formula & space group & system & functional & a-axis length [Å] & b-axis lattice constant [Å] & lattice parameter c [Å] & theoretical density [g/cc] & mean nearest-neighbor separation [Å] & smallest first-neighbour distance of titanium [Å] \\
\hline
monoclinic Hf2ZrTiO8 & P2 & (001) biaxial strain, ε = +2% & DFT-PBEsol & 5.660 & 5.667 & 5.770 & 6.416 & 2.019 & 1.989 \\